Simulation summary

crystal, space group, case, theory, remark, result
Al-Ir compound Al3Ir, P63/mmc, "free-standing 0.63 nm diameter [0001] nanowire, Al12Ir4 per period, 16 atoms in total", PBEsol + non-self-consistent spin-orbit coupling on rescaled r2SCAN geometries, partly reconstructed from the ideal cut, density of states at the Fermi level 0.462 states/(eV atom)
monoclinic hafnium(IV) oxide, -, "Sn-on-Hf substitution, charge state -2", r2SCAN + T-matrix, not checked against measurements; the defect's scattering is probably a little low; a charged defect's resonance can depend on the cell's size; the host's anharmonic force constants fit less well than usual, "lowest resonant phonon-scattering frequency, sharp or broad, from the scattering phase shifts 5.6 THz"
clean GaP(001)-2×4 with mixed dimers, -, "reaction PH2C(CH3)3(g) → PHC(CH3)3* + H* (dissociative adsorption; PHC(CH3)3 goes to the Ga atom and H to the P atom) at the two atoms of one dimer (bare Ga and bare P), computational cell spanning 2.36 nm^2", HSE06-D3(BJ)//r2SCAN+rVV10, "its k-points omit Γ, so the gap may be too wide", "calculated band gap of the thin slab before the reaction step (surface states included) 1.94 eV; E_HOMO (slab, vs. vacuum, before reaction) -5.05 eV; energy of the slab's lowest unoccupied state relative to the vacuum level before reaction -3.12 eV; calculated thin-slab band gap including surface states at the transition state 1.91 eV; calculated thin-slab E_g including surface states in the adsorbed-product state 1.92 eV"
tantalum(III) nitride (TaN), P-62m, "Mn-on-Ta substitution, most stable of the symmetry-inequivalent sites, chemical-potential limits from the pure elements or the onset of spontaneous vacancies, other compounds neglected", optB86b-vdW on r2SCAN geometries, not checked against measurements; may not be converged with the cell's size, "Mn impurity formation energy in the Ta-rich limit, referenced to bulk Mn 1.94 eV; Mn impurity formation energy in the N-rich limit, referenced to bulk Mn -0.74 eV"
reaction Ru(Me-amd)2(CO)2* → Ru(CH3NC(CH3)NCH2)(Me-amd)(CO)2* + H* on Ru(0001) precovered with 1.3 Me-amd per nm², -, "1.59 nm² cell, Me-amd: N,N'-dimethylacetamidinate", RPBE//rev-vdW-DF2, the search may have missed a lower arrangement of the layer; the clean surface was searched harder than the layer, "ΔΔE_TS (covered − clean, each vs. gas phase) 0.75 eV"
rutile tin(IV) oxide, P42/mnm, "Pd-on-Sn substitution, charge +1, spin 1/2, about C2v symmetry, nucleus: Sn with 6 O at 2.06 to 2.07 Å, 3.71 Å from the atom with the most spin, mean of 2 alike", DD-PBE0 on HSE06 geometries, the isotropic part lacks core polarization, Fermi contact term of the ¹¹⁹Sn hyperfine interaction 3.59 MHz; axial component b of the tin-119 hyperfine tensor (A∥ = A_iso + 2b) -0.49 MHz
pristine RuO2(110), -, "ordered monolayer of the sulfonic acid C4H10O3S (R-SO3H → RSO3* + H*, R = butyl, H* on a surface anion), surface density 2.55 molecules per nm², 1 in each cell", r2SCAN+rVV10 on rev-vdW-DF2 geometries, "not checked against measurements; r2SCAN+rVV10's magnetism here may be an artefact; without spin, though the layer may be magnetic", monolayer formation energy per molecule from the uncoated substrate and the vapor (negative values favorable) -3.67 eV
SiH3SiH2(ads) on Br-precovered Mo(321) with an Br areal density of 6.3 × 10^14 cm⁻², -, periodic surface cell of 1.11 square nanometres, rev-vdW-DF2, "the layer rearranges into a higher form than its reference, and a lower one may exist", net charge of the adsorbed species by Bader analysis -0.65 e; adsorption-induced work function change -0.01 eV; highest-frequency harmonic mode of the adsorbate 2110 1/cm
amorphous form of Ga2O3, -, "O atom (bonded to 3 Ga; 2.58 Å from the defect) at interstitial H (charge -1; as H on metal; nearest metals Ga at 1.6 Å, Ga at 1.8 Å, Ga at 2.8 Å, Ga at 2.9 Å and Ga at 3.0 Å)", r2SCAN, "not checked against measurements; a learned potential made the glass; usually not the lowest form at this charge; without the cell's charged background, about 0.2 eV higher per unit of positive charge; with the core hole its sign may differ", "O 1s binding energy shift without final-state effects, relative to the O average in the defect-free film -0.03 eV; initial-state contribution to the O 1s binding energy shift, referenced to the same atom with no defect present -0.29 eV"
the reaction Al(N(CH3)2)Cl* → Al(N(CH3)2)* + Cl* on Al/Cu-terminated θ-CuAl2(101), -, -, r2SCAN+rVV10//rev-vdW-DF2, this method puts whole depositions too far uphill, "surface reaction energy ΔE, each adsorbate in its own cell 0.12 eV"
β-Si3N4(0001) with NH2 and NH coverages of 6.0 and 6.0 nm⁻², -, "etch step (*N)2(*NH)Si(CF3) + HF(g) → (*N)2SiF(CF3) + *NH2 (HF breaking the Si-N back bond (to *NH)), lateral cell size: 1.50 nm²", rev-vdW-DF2//r2SCAN+rVV10, not checked against measurements, reactant adsorption energy (negative if bound) -0.76 eV
F-capped Si(111) with F bonded 1:1 to the top-layer Si atoms, -, "reacted AlMe2Cl (turned into C2H6AlClF (with F from the slab, on Si)), adsorption density 0.87 nm⁻²", r2SCAN on r2SCAN+rVV10 geometries, an idealized termination; other products may be lower, "vacuum level (VL) shift due to the adsorbate, referenced to the adsorbate-free surface -0.49 eV"